Compound	Symmetry	Case	Method	WF [eV]
AlGaMg	Pnma, #62	(100) surface plane	r2SCAN	3.52
CoFe8	I4/mmm, #139	(110) surface plane	r2SCAN	4.87
SrPdIn	Pnma	(100) surface	r2SCAN	2.42
Mo4W2Nb3	P-3m1, #164	(01-12) surface plane	r2SCAN	4.21
BiBa3O	Pm-3m, #221	(110) surface plane	r2SCAN+rVV10	2.56
OsTh3Te2	C2/m, #12	(021) surface plane	r2SCAN	3.43
Co4Zn	I4/m	(110) surface	r2SCAN	4.40
La5As4Br	I4/m	(001) surface	r2SCAN+rVV10	2.75
AlCr3B4	Pmmm, #47	(001) surface plane	r2SCAN	4.00
GaPr2	Pnma, #62	(010) surface plane	r2SCAN+rVV10	3.31
Hf6N5	C2/m, #12	(021) surface plane	PBEsol	3.39
ZnSc4	C2/m, #12	(40-3) surface plane	PBEsol	3.25
AlTi4	Imma, #74	(012) surface plane	r2SCAN	3.80
La4SiO2	Cmcm, #63	(010) surface plane	r2SCAN	2.59
NiPt2	Pnma	(010) surface	r2SCAN	5.14
Pr5As4S	I4/m	(100) surface	r2SCAN	3.29
Mg2Cu3BiO6	R-3c, #167	(11-20) surface plane	r2SCAN	5.51
In5AgLa	P4/mmm, #123	(112) surface plane	r2SCAN+rVV10	3.96
Ti2Nb3Mo4	P-3m1	(0001) surface	r2SCAN+rVV10	3.87
Zr4N	P-3m1, #164	(01-12) surface plane	r2SCAN	3.74
SrIr2In2	I4/mmm	(112) surface	r2SCAN+rVV10	4.15
SnTa2C	P6_3/mmc, #194	(10-12) surface plane	r2SCAN	3.86
NiLaSi2	Cmcm, #63	(001) surface plane, non-spin-polarized	r2SCAN	3.73
CuIr2Sm2	Immm, #71	(112) surface plane	r2SCAN	3.37